We ran DFT (r2SCAN) on cubic Au3GaAl8 (space group Pm-3m, cubic) and found that its magnetic moment is 0.0 μB per atom.